tetragonal LaPdSi (space group No. 109) was studied in r2SCAN+D3(BJ)-ATM, where its volume equals 22.2 Å3/atom.
Within r2SCAN+D3(BJ)-ATM, Na incorporated on the Ba sublattice (12-fold site) in monoclinic Ba2Nb2O7 (space group No. 4) (1 in 8) (remark: doubtful) is found to have a total spin magnetic moment of the cell of 0.333 Bohr magnetons and a largest single-site spin moment (m_max) of 0.114 Bohr magnetons.
Substitutional Ga in hexagonal close-packed Al (1 in 48) was studied in hybrid DFT (HSE06), where its N(E) within ~0.4 eV of EF equals 0.393 states/eV per atom.
A (100) slab of tetragonal CuSn4 (space group No. 125) (12.6 Å film) was studied in DFT (LDA) (remark: doubtful: this method may have relaxed the cell to another structure than the given one), where its N(E) within ~0.2 eV of EF equals 0.429 states/eV per atom.
Within DFT (r2SCAN), trigonal Hg2Zn4S5Se (space group No. 156) is found to have a length of lattice vector a of 3.943 Å and a c-axis lattice parameter of 19.71 Å.
A (110) slab of monoclinic Sr3Cu2In4 (space group No. 12) (17.2 Å film) was studied in vdW-DF3-opt2 (remark: doubtful: it includes the strain energy of another functional's geometry), where its surface energy per unit area equals 0.75 J/m^2.
The (101) surface of HfTi3Mn2 (space group P4/mmm) (8.6 Å film) was studied in DFT-PBEsol, where its E_vac − EF equals 3.88 eV.
Within PET-OMAD-S (machine-learned potential), rhombohedral LaY2ScIn4 (space group No. 166) (remark: without LO-TO splitting) is found to have a highest phonon wavenumber at q = 0 (without LO–TO splitting) of 151 1/cm.